First-principles data

Calculations on the gas-phase ligand exchange WF6 + Al(CH3)2Cl → WClF5 + Al(CH3)2F with ωB97X-D3(BJ) yield a newly formed W–Cl bond distance in product 1 of 2.26 Å, a Mayer bond order between the newly bonded W and Cl atoms in the first product of 1.21, a partial atomic charge (Hirshfeld) on W in product 1 of 0.91 e, a distance between the newly bonded Al and F atoms in the second product of 1.67 Å, a Mayer bond order between the newly bonded Al and F atoms in the second product of 1.06 and a Hirshfeld atomic charge of Al in the second reaction product of 0.65 e.
With ωB97M-V without VV10//ωB97X-D3(BJ), we obtain for gaseous PBr (name: phosphorus monobromide) a dipole moment of 0.38 D.
Calculations on the reaction MoOBr4* → MoOBr3* + Br* on Si-terminated Mo3Si(110) with optB88-vdW//rev-vdW-DF2 (remark: this method puts whole depositions too far uphill) yield a ΔE of reaction with adsorbates at infinite separation of -0.65 eV.
With B2GP-PLYP-D3(BJ)//ωB97X-D3(BJ), we obtain for gaseous BFBr (name: bromofluoroboron) (remark: not checked against measurements) a vertical ionisation energy (VIE) of 9.20 eV, a VEA of 0.79 eV, an electron affinity (adiabatic) of 1.54 eV and a vertical detachment energy of the anion of 2.99 eV.
With PW6B95-D3(BJ)//ωB97X-D3(BJ), we obtain for the reactant-side complex on the gas-phase abstraction pathway from SiH(CH3)3 + O to Si(CH3)3 + OH (triplet) (remark: not checked against measurements) a relative enthalpy at 298 K (vs. separated reactants) of -9.4 kJ/mol.
Calculations on atomic Cl adsorbed on bare monoclinic ZrO2(-111) (coverage 0.75 per nm²) with r²SCAN+rVV10 yield a shortest Cl-Zr bond length between adsorbate and surface of 2.57 Å.
Calculations on Ca3TlN (Pm-3m) (r2SCAN structure) with HSE yield a mean Fermi velocity vF of 6.25 ×10⁵ m/s.
Calculations on the reactant complex of the gas-phase reaction Al(CH3)3 + Si(OH)3(Si(OH)3) → Al(Si(OH)3)(CH3)2 + Si(OH)3(CH3) (singlet; second reactant: a molecular model of an oxygen vacancy, which is an Si-Si bond; surface modeled: silica) with PBE0-D3(BJ)//ωB97X-D3(BJ) (remark: not checked against measurements) yield a relative enthalpy at 298 K (vs. separated reactants) of -85.1 kJ/mol.